Calculated properties

| Compound | System | Functional | Remark | Initial-state O 1s core-level binding energy shift relative to the O average in the defect-free film [eV] | Initial-state oxygen 1s core-electron binding energy minus that of the same atom without the defect [eV] |
|---|---|---|---|---|---|
| low-density amorphous InGaZnO$_{4}$ (4.75 g/cm³) | O atom (bonded to 2 In and 1 Zn; 3.04 Å from the defect) at an O vacancy holding two H (charge 0; as two H on metals; the missing O was bonded to 2 In and 1 Ga; nearest metals Ga at 1.9 Å, In at 2.3 Å, In at 2.3 Å, In at 3.5 Å and Zn at 4.0 Å) | DFT (r2SCAN) | not checked against measurements; a learned potential made the glass; with the core hole its sign may differ | -0.08 | 0.30 |